Simulation summary

Compound	Symmetry	Theory	Density of states within about 0.2 eV of the Fermi level [states/eV per atom]
Y2Re4GaGeC2	Amm2, No. 38	WC	0.419
ReMoS4	P-6m2, No. 187	rev-vdW-DF2	0.619